Computed values

harmonic transition-state theory on r2SCAN+rVV10//rev-vdW-DF2 predicts that the reaction MoCl5* → MoCl4* + Cl* on Mo(110) precovered with 5.3 H per nm² (1.12 nm² cell) (remark: the same calculation in rev-vdW-DF2 missed its lab check on clean surfaces' barriers; it may split as it lands; may be too fast, as any rise to the separated fragments isn't counted; further bonds break past the saddle) has a 200 °C forward rate constant, log10(k/s⁻¹) of 12.2, a 300 °C forward rate constant, log10(k/s⁻¹) of 12.2 and a 400 °C forward rate constant, log10(k/s⁻¹) of 12.2.
harmonic transition-state theory on optB88-vdW//rev-vdW-DF2 gives the reaction SiCH3* + H* → CH4* + Si* on Si-terminated ZrSi2(021) (axes c < a < b) (remark: the same calculation in rev-vdW-DF2 missed its lab check on barriers) a log10 of the site-normalized forward rate constant in s⁻¹ at unit coverages, 200 °C of -12.4, a log10 of the site-normalized forward rate constant in s⁻¹ at unit coverages, 300 °C of -7.9, a log10 of the site-normalized forward rate constant in s⁻¹ at unit coverages, 400 °C of -4.7 and a base-10 logarithm of the per-site reverse rate constant in s⁻¹ at 300 °C and unit coverages of -5.8.
harmonic transition-state theory on optB88-vdW//rev-vdW-DF2 gives Ru(cyclo-CH2CHCHCHCHCH)(CO)3* → Ru(CO)3* + cyclo-CH2CHCHCHCHCH* on Ru(10-11) (remark: the same calculation in rev-vdW-DF2 missed its lab check on barriers; the barrier may be too low, as DFT didn't follow the whole path) a 200 °C forward rate constant, log10(k/s⁻¹) of 12.5, a 300 °C forward rate constant, log10(k/s⁻¹) of 12.7 and a 400 °C forward rate constant, log10(k/s⁻¹) of 12.9.
harmonic transition-state theory on optB88-vdW//rev-vdW-DF2 predicts that the decomposition of CHCHCHCHC* into CCHCHCHC* and H* over Ni/Si-terminated NiSi(010) (lattice constants ordered b < a < c) (remark: the same calculation in rev-vdW-DF2 missed its lab check on barriers; the surface itself rearranges) has a 200 °C forward rate constant, log10(k/s⁻¹) of 0.6, a 300 °C forward rate constant, log10(k/s⁻¹) of 3.0, a 400 °C forward rate constant, log10(k/s⁻¹) of 4.6 and a base-10 logarithm of the per-site reverse rate constant in s⁻¹ at 300 °C and unit coverages of 9.2.
harmonic transition-state theory on r2SCAN+rVV10//rev-vdW-DF2 gives CH3C* dissociation into CH3* and C* on W(110) (remark: the same calculation in rev-vdW-DF2 missed its lab check on barriers) a 200 °C forward rate constant, log10(k/s⁻¹) of -5.5, a 300 °C forward rate constant, log10(k/s⁻¹) of -2.3, a 400 °C forward rate constant, log10(k/s⁻¹) of 0.0 and a base-10 logarithm of the per-site reverse rate constant in s⁻¹ at 300 °C and unit coverages of -3.3.
harmonic transition-state theory on rev-vdW-DF2 predicts that the reaction SiClN(CH3)2* → N(CH3)2* + SiCl* on Si-terminated tetragonal WSi2(112) (remark: this method missed its lab check on barriers) has a 200 °C forward rate constant, log10(k/s⁻¹) of 12.2, a 300 °C forward rate constant, log10(k/s⁻¹) of 12.4, a 400 °C forward rate constant, log10(k/s⁻¹) of 12.5 and a base-10 logarithm of the per-site reverse rate constant in s⁻¹ at 300 °C and unit coverages of 10.6.
harmonic transition-state theory on rev-vdW-DF2 gives the SiH4_ads → SiH3_ads + H_ads step on the Ru/Si-terminated surface of CsCl-type RuSi(110) (remark: this method missed its lab check on barriers; it probably has a faster way to split) a 200 °C forward rate constant, log10(k/s⁻¹) of 10.1, a 300 °C forward rate constant, log10(k/s⁻¹) of 10.7, a 400 °C forward rate constant, log10(k/s⁻¹) of 11.2, a base-10 logarithm of the per-site reverse rate constant in s⁻¹ at 300 °C and unit coverages of 10.2 and a log10 of the reactive sticking probability at 300 °C of 0.0.
harmonic transition-state theory on r2SCAN+rVV10//rev-vdW-DF2 gives the reaction CH3N(CH2)CH2CHN(CH3)CH3* → CH3N(CH2)CH2CHN(CH2)CH3* + H* on Co/Si-terminated CoSi(100) (remark: the same calculation in rev-vdW-DF2 missed its lab check on barriers; the slab's lower magnetic state isn't used) a 200 °C forward rate constant, log10(k/s⁻¹) of 6.1, a 300 °C forward rate constant, log10(k/s⁻¹) of 7.4, a 400 °C forward rate constant, log10(k/s⁻¹) of 8.4 and a base-10 logarithm of the per-site reverse rate constant in s⁻¹ at 300 °C and unit coverages of 10.1.
harmonic transition-state theory on r2SCAN+rVV10//rev-vdW-DF2 gives loss of one Cl atom from adsorbed SiCl3 to the surface, forming SiCl2* and Cl*, on Si-terminated TaSi2(10-12) (remark: the same calculation in rev-vdW-DF2 missed its lab check on barriers) a 200 °C forward rate constant, log10(k/s⁻¹) of 9.5, a 300 °C forward rate constant, log10(k/s⁻¹) of 10.0, a 400 °C forward rate constant, log10(k/s⁻¹) of 10.4 and a base-10 logarithm of the per-site reverse rate constant in s⁻¹ at 300 °C and unit coverages of 7.1.
harmonic transition-state theory on optB88-vdW//rev-vdW-DF2 gives SiH2I(ads) → SiHI(ads) + H(ads) on Si-terminated IrSi(011) (axes b < a < c) (remark: the same calculation in rev-vdW-DF2 missed its lab check on barriers) a 200 °C forward rate constant, log10(k/s⁻¹) of 11.2, a 300 °C forward rate constant, log10(k/s⁻¹) of 11.6, a 400 °C forward rate constant, log10(k/s⁻¹) of 11.8 and a base-10 logarithm of the per-site reverse rate constant in s⁻¹ at 300 °C and unit coverages of 9.5.
harmonic transition-state theory on RPBE//rev-vdW-DF2 predicts that the reaction (Cp)* → CHCHCHCHCH* on Si-terminated NbSi2(10-12) has a 200 °C forward rate constant, log10(k/s⁻¹) of -3.2, a 300 °C forward rate constant, log10(k/s⁻¹) of -0.4, a 400 °C forward rate constant, log10(k/s⁻¹) of 1.5 and a log10 of the reverse rate coefficient in s⁻¹ at 300 °C of 0.6.
harmonic transition-state theory on RPBE//rev-vdW-DF2 predicts that the reaction CH3CH* → CH3* + CH* on Rh(111) has a 200 °C forward rate constant, log10(k/s⁻¹) of 2.3, a 300 °C forward rate constant, log10(k/s⁻¹) of 4.2, a 400 °C forward rate constant, log10(k/s⁻¹) of 5.5 and a base-10 logarithm of the per-site reverse rate constant in s⁻¹ at 300 °C and unit coverages of 4.3.